Simulation summary

With DFT-PBE, we obtain for the (11-20) surface of LaLuO3 (space group P3m1) (5.6 Å film) a mean distance to the nearest neighbour of 2.171 Å, a distance between the film's outermost nuclei of 4.604 Å and a shortest distance between two atoms of 1.994 Å.

Calculations on a sheet of ZrTi3N4Cl4 (space group Cmm2) (2 layers) with PBE+D3(BJ) yield a mean distance to the nearest neighbour of 2.164 Å, a height between the outermost atoms of 13.20 Å and a mean spacing of the layers of 7.855 Å.

Calculations on the AgW3(111) surface (space group Pm-3m, cubic) (4.6 Å film) with DFT-PBEsol yield a mean distance to the nearest neighbour of 2.615 Å, a distance between the film's outermost nuclei of 2.924 Å and a shortest distance between two atoms of 2.537 Å.

With DFT-PBEsol, we obtain for a thin (110)-oriented layer of SnHgTi2 (about 7 Å thick ({101} on the underlying tetragonal axes), with Zn for the outermost Hg) a mean distance to the nearest neighbour of 2.787 Å, a height between the outermost atoms of 5.301 Å and a distance from a replaced site to the nearest atom of the rest of the film of 2.786 Å.